According to HSE06 at r²SCAN's lattice, a vacancy on the boron sublattice adjacent to a substitutional carbon impurity at the boron site in boron nitride (F-43m, #216) (charge state -2, Cs symmetry) has a bond length C-N (the shortest at the defect) of 1.395 Å.